First-principles data

HfZrO4 (hafnium zirconate), slab model of the (010) surface, around 10 Å in thickness, indices relative to the ordered structure's axes | HSE06@PBE | valence band maximum below the vacuum level 8.2 eV